Calculated properties

Within ωB97M-V//r2SCAN+rVV10, F2 adsorption on GaN(0001) covered by NH2 on 0.75 and NH3 on 0.25 of the top Ga atoms (adsorbed as the whole molecule, 0.95 per square nanometre) (remark: not checked against measurements; the slab has an unscreened polarization field; at best metastable, as a reacted form is lower in r2SCAN+rVV10) is found to have an adsorption energy (negative if bound) of 0.00 eV.
substitutional Mg replacing one N atom at a depth of 2.4 Å beneath the N-terminated ε-TaN(10-11) surface (magnesium relaxes away from the ideal site) was studied in RPBE on rescaled rev-vdW-DF2 geometries (remark: the same calculation in rev-vdW-DF2 missed its lab check on pure metals; metastable, as the impurity lies over 1 eV lower away from the site; reference state: metastable, as a structure with a displaced host atom lies over 1 eV lower), where its segregation energy E_seg with respect to the same type of site at a depth of 4.8 Å (negative if this site is favoured) equals -1.69 eV.
Within r2SCAN+rVV10, the band of the antisymmetric Al-O stretch of O bonded to three Al and Hf (mixed with the symmetric Hf-O stretch of O bonded to three Al and Hf; Al-O stretch of O bonded to three Al and Hf; one mode per cell) at the reacting site after the step HfCl4 → HfCl3* + Cl* on bare α-Al2O3(0001) (1.4 nm² cell) (remark: other bonds also changed, which the equation doesn't show; the product may have lower forms) is found to have an average bond length for the stretching mode of 1.805 Å, a k∥ (Cartesian, interatomic, along the bond) of 10.9 eV/Å² and a contribution of the assigned motion to the band of 49 %.
Within r2SCAN, sodium diffusion via vacancies in orthorhombic ZrSi2 [Cmcm, #63] (Si-site substitution with a V_Si partner, c < a < b setting) (remark: this method missed its lab check) is found to have an extrinsic diffusion activation energy (fixed vacancy concentration) of 1.29 eV.
A nearest-neighbor B_Ge–Va_Ge pair in diamond-cubic Ge [Fd-3m, #227] (net magnetization 0 μB (q = -1), 1 μB (q = -2)) was studied in DD-r2SCAN (remark: the spin is unsure; the pair isn't bound at some charges; depends on the cell's size; such values missed their lab check), where its vertical emission energy for radiative electron capture at charge state -1 equals 0.30 eV, its vertical defect-to-conduction-band transition energy, initial charge -2 equals 0.37 eV, its vertical photoluminescence energy for hole capture at charge -2 equals 0.34 eV and its vertical photoionisation energy for hole release from charge state -1 equals 0.41 eV.
Within r2SCAN, an In atom (with a share of the trapped electrons; neighbours O at 2.09, 2.27, 2.30 and 2.61 Å; nearest metal In at 2.80 Å; 1.85 Å from the defect) at an O vacancy (charge 0; the missing O was bonded to 3 In; nearest metals In at 1.9 Å, In at 2.0 Å, In at 2.3 Å, In at 2.5 Å and In at 3.4 Å) in amorphous In2O3 (a-In2O3) (remark: a learned potential made the glass; it may ionize in a larger cell; includes a lasting rearrangement of the glass) is found to have a sphere-projected s population difference for the same atom (defective minus defect-free) of 0.17.
Within r2SCAN, Li_W in a-W50Si20N30 (mean value over the sites sampled) (remark: not checked against measurements; a learned potential made the glass; only 1 site gave a value; sites were chosen for an easy hop of the host's atom) is found to have a difference in vacancy-mediated diffusion activation energy from W self-diffusion, taken as barrier difference less vacancy binding energy of -0.99 eV.
An ordered monolayer of the thiol C12H23F3S (R-SH → RS* + ½ H2, R = 12,12,12-trifluorododecyl) on bare Ir(111) surface was studied in BEEF-vdW on rev-vdW-DF2 geometries (remark: not checked against measurements; a thicker slab probably binds a little more strongly; a small difference, which magnifies errors), where its energy change per molecule added on taking the packing density from 3.14 to 3.93 per nm² (negative if energy is released) equals -2.4 eV and its energy change per molecule added on taking the packing density from 3.93 to 4.49 per nm² (negative if energy is released) equals -1.2 eV.